amorphous Si3N4 with 4.3 NH2 and 4.3 NH per nm², reaction Mo(CO)6 → Mo(CO)5* + CO at a full inhibitor layer of trichloro(propyl)silane (bound by Si(nPr)Cl3 + H* → SiC3H7Cl2* + HCl; 2.6 per nm²), 1.16 nm² cell, gas at 10 Pa by transition-state theory on HSE06-D3(BJ)//r²SCAN+rVV10 (remark: not checked against measurements; its edge-sharing tetrahedra may be unusually reactive; one patch of a glass that a learned potential made; the slab has a lower form; with estimated vibrations) => k$_{B}$ T² d ln k/dT for the reaction from the adsorbed state at 250 °C 2.48 eV, log k (base 10, k in s⁻¹) for the surface reaction from the adsorbed state at 250 °C -11.6, log k$_{b}$ (base 10, backward reaction, s⁻¹) at 250 °C 4.0, log10 of the reactive uptake coefficient at 250 °C -22.7
amorphous SiO2 with 4.1 OH per nm², reaction PH3 → PH2* + H* (with the H going to the surface's O, opening one of the surface's Si-O bonds), 1.45 nm² cell, gas at 10 Pa by transition-state theory on optB88-vdW//r²SCAN+rVV10 (remark: r2SCAN+rVV10 missed its lab check on sticking probabilities; one patch of a glass that a learned potential made; the slab has a lower form) => k$_{B}$ T² d ln k/dT for the reaction from the adsorbed state at 250 °C 2.36 eV, log k (base 10, k in s⁻¹) for the surface reaction from the adsorbed state at 250 °C -10.9, log k$_{b}$ (base 10, backward reaction, s⁻¹) at 250 °C 1.7, log10(forward TOF / s⁻¹) at 250 °C, without the back reaction -16.8
amorphous Al$_{2}$O$_{3}$ with 7.2 OH per 100 Å² of surface, reaction [C6H6N]* + Mo(C6H6)2 → [C6H6N]Mo(C6H6)* + C6H6 at a full inhibitor layer of aniline (bound by aniline + OH* → C6H6N* + H2O; 4.5 per nm²), less one molecule per cell,, 1.11 nm² cell, gas at 10 Pa by transition-state theory on rev-vdW-DF2//r²SCAN+rVV10 (remark: not checked against measurements; from a constrained structure, not a true saddle; one patch of a glass that a learned potential made; the slab has a lower form; the true top may be higher; with estimated vibrations) => k$_{B}$ T² d ln k/dT for the reaction from the adsorbed state at 250 °C 2.48 eV, log k (base 10, k in s⁻¹) for the surface reaction from the adsorbed state at 250 °C -10.4
bare W(110) surface, reaction Mo(NtBu)2(NMe2)2 → C12H29MoN4* + H* (by C-H scission; Mo(NtBu)2(NMe2)2 = bis(tert-butylimido)bis(dimethylamido)molybdenum), 1.48 nm² cell, gas at 10 Pa by transition-state theory on rev-vdW-DF2//r²SCAN+rVV10 (remark: this method missed its lab check on sticking probabilities; with estimated vibrations) => k$_{B}$ T² d ln k/dT for the reaction from the adsorbed state at 250 °C 0.27 eV, log k (base 10, k in s⁻¹) for the surface reaction from the adsorbed state at 250 °C 10.6, log k$_{b}$ (base 10, backward reaction, s⁻¹) at 250 °C 0.5, log10 of the reactive uptake coefficient at 250 °C 0.0
amorphous HfO2 with 6.7 OH per nm², reaction O-H* + Hf(MeCp)2Me(OMe) → O-Hf(MeCp)2Me* + MeOH (Hf(MeCp)2Me(OMe) = methoxo(methyl)bis(methylcyclopentadienyl)hafnium) at a full inhibitor layer of butanethiol (bound by BuSH + OH* → C4H9S* + H2O; 3.3 per nm²), less one molecule per cell,, 1.19 nm² cell, gas at 10 Pa by transition-state theory on ωB97M-V//r²SCAN+rVV10 (remark: not checked against measurements; one patch of a glass that a learned potential made; with estimated vibrations) => k$_{B}$ T² d ln k/dT for the reaction from the adsorbed state at 250 °C 0.37 eV, log k (base 10, k in s⁻¹) for the surface reaction from the adsorbed state at 250 °C 6.9, log k$_{b}$ (base 10, backward reaction, s⁻¹) at 250 °C 9.7, Arrhenius desorption energy E$_{des}$ of the gaseous product, T = 250 °C 0.64 eV, log10 of the desorption rate constant of the gaseous product in s⁻¹ at 250 °C 9.5, log10 of the reactive uptake coefficient at 250 °C -3.0
bare Ru(0001) surface, reaction Ru(EtCp)2 → C14H17Ru* + H* (by C-H scission; Ru(EtCp)2 = bis(ethylcyclopentadienyl)ruthenium) at a full inhibitor layer of pyridine (bound by pyridine → pyridine*; 2.5 per nm²), less one molecule per cell,, 1.57 nm² cell, gas at 10 Pa by transition-state theory on optB88-vdW//r²SCAN+rVV10 (remark: not checked against measurements; with estimated vibrations) => k$_{B}$ T² d ln k/dT for the reaction from the adsorbed state at 250 °C 1.09 eV, log k (base 10, k in s⁻¹) for the surface reaction from the adsorbed state at 250 °C 2.3, log k$_{b}$ (base 10, backward reaction, s⁻¹) at 250 °C 9.7, log10 of the reactive uptake coefficient at 250 °C -4.0
bare Cu(111) surface, reaction C5H9O2* + H2O → tBuCOOH + OH* at a full inhibitor layer of pivalic acid (bound by tBuCOOH → C5H9O2* + ½ H2; 3.4 per nm²), 1.48 nm² cell, gas at 10 Pa by transition-state theory on rev-vdW-DF2//r²SCAN+rVV10 (remark: r2SCAN+rVV10 missed its lab check on layers' densities and losses; a higher saddle may lie on the way) => k$_{B}$ T² d ln k/dT for the reaction from the adsorbed state at 250 °C 0.63 eV, log k (base 10, k in s⁻¹) for the surface reaction from the adsorbed state at 250 °C 7.7, log10 of the reactive uptake coefficient at 250 °C -3.1
hydroxylated m-ZrO$_{2}$(-111) with 4.5 bridging OH/nm², reaction O-H* + Ru(tmm)(CO)3 → O-Ru(CO)3(tmm·H)* (Ru(tmm)(CO)3 = tricarbonyl(trimethylenemethane)ruthenium) at a full inhibitor layer of bis(dimethylamino)dimethylsilane (bound by SiMe2(NMe2)2 + H* → SiC4H12N* + C2H7N; 2.3 per nm²), 1.33 nm² cell, gas at 10 Pa by transition-state theory on r²SCAN+rVV10 (remark: not checked against measurements; from a constrained structure, not a true saddle; other bonds change too; the reference layer relaxed to a lower form; with estimated vibrations) => k$_{B}$ T² d ln k/dT for the reaction from the adsorbed state at 250 °C 4.28 eV, lg(A/s⁻¹) for the forward reaction of the adsorbed reactant, T = 250 °C 13.2, log k (base 10, k in s⁻¹) for the surface reaction from the adsorbed state at 250 °C -28.0, log10 of the reactive uptake coefficient at 250 °C -42.9
bare Mo(110) surface, reaction [CH2O]* + Mo(NtBu)2(NMe2)2 → NMe2* + [CH2O]Mo(NtBu)2(NMe2)* (Mo(NtBu)2(NMe2)2 = bis(tert-butylimido)bis(dimethylamido)molybdenum) at a full inhibitor layer of trimethoxy(propyl)silane (bound by Si(nPr)(OMe)3 → SiC5H13O2* + CH2O* + ½ H2; 2.0 per nm²), less one molecule per cell,, 1.54 nm² cell, gas at 10 Pa by transition-state theory on r²SCAN+rVV10 (remark: not checked against measurements; with estimated vibrations) => k$_{B}$ T² d ln k/dT for the reaction from the adsorbed state at 250 °C 0.77 eV, lg(A/s⁻¹) for the forward reaction of the adsorbed reactant, T = 250 °C 9.5, log k (base 10, k in s⁻¹) for the surface reaction from the adsorbed state at 250 °C 2.1, log k$_{b}$ (base 10, backward reaction, s⁻¹) at 250 °C 4.3, log10(forward TOF / s⁻¹) at 250 °C, without the back reaction -2.8
clean TiN(100), reaction [C4H9O3P]H* + Hf(NMe2)4 → [C4H9O3P]Hf(NMe2)3* + HNMe2 (Hf(NMe2)4 = tetrakis(dimethylamido)hafnium) at a full inhibitor layer of butylphosphonic acid (bound by BuPO3H2 → PC4H10O3* + ½ H2; 5.6 per nm²), 1.78 nm² cell, gas at 10 Pa by transition-state theory on optB88-vdW//r²SCAN+rVV10 (remark: not checked against measurements; from a constrained structure, not a true saddle; its electronic state is in doubt; with estimated vibrations) => k$_{B}$ T² d ln k/dT for the reaction from the adsorbed state at 250 °C 6.80 eV, log k (base 10, k in s⁻¹) for the surface reaction from the adsorbed state at 250 °C -57.7